crystal & space group & system & theory & cell volume per atom [A^3/atom] \\
\hline
trigonal Zn$_3$Sn$_3$Se$_5$Te & P3m1, no. 156 & - & GGA-PBEsol & 22.8 \\
double perovskite CoFeLa$_2$O$_6$ & R$\bar{3}$, no. 148 & ε_[0001] = -2.25%, uniaxial & PET-OMat-S+D3(BJ) (machine-learned potential) & 11.4 \\